We ran r2SCAN+rVV10 and r2SCAN on Mg2Sn2As3P in C2 (remark: signs depend on the cell's orientation) and found that its piezoelectric charge coefficient d34 is -1.6 pC/N and its piezoelectric charge coefficient d36 is -1.7 pC/N. We ran r2SCAN+rVV10 and r2SCAN on GaGeAsS in No. 156 (remark: signs depend on the cell's orientation) and found that its piezoelectric charge coefficient d15 is -0.4 pC/N, its piezoelectric charge coefficient d22 is 1.8 pC/N, its piezoelectric charge coefficient d31 is 0.9 pC/N and its piezoelectric charge coefficient d33 is -2.0 pC/N.